- amorphous SiO2 surface with an OH density of 4.1 nm⁻², etch step (*O)SiF3 + HF(g) → *OH + SiF4(g) (HF breaking the last Si-O back bond; once the site has reacted with 2 HF), at a site where one Si atom starts bonded to F at 1.56, F at 1.57, F at 1.57, O at 1.60 Å, 1.45 nm² cell: RPBE//r²SCAN+rVV10 (remark: not checked against measurements; one patch of a glass that a learned potential made; one site of one small amorphous model; the surface is metastable, as it has a lower form) adsorption energy before reaction (negative if bound) -0.23 eV